Computed values

| crystal | space group | theory | volume [Å³/atom] |
|---|---|---|---|
| ordered Hf1.5Ti1.5In | Pmm2, no. 25 | PET-OMAD-S (machine-learned potential) | 19.4 |
| Li4OCl2 | I4/mmm, no. 139 | LDA | 12.3 |
| CuPS | Pnma, no. 62 | r2SCAN+rVV10 | 17.1 |
| BaAl2S4 | P4/nbm, no. 125 | HSE06 | 25.7 |
| CaPd4In2 | P42/mnm, no. 136 | PBEsol | 18.9 |
| AlGa2Si3P3 | Cm, no. 8 | BEEF-vdW | 20.8 |
| AgAlSiSe4 | I-4, no. 82 | MACE-MPA-0 (machine-learned potential) | 25.5 |
| WMo4Se10 | Cm | PET-OMat-S+D3(BJ) (machine-learned potential) | 19.8 |
| ordered CoGe1.5Si0.5 | Aem2, no. 39 | PET-OMat-S (machine-learned potential) | 14.2 |
| Ru2CoAg | P3m1, no. 156 | PBEsol | 13.5 |
| Sc4Co2Cu | R-3m | r2SCAN+rVV10 | 17.1 |
| PdNb2S3Se3 | Cm, no. 8 | rev-vdW-DF2 | 20.6 |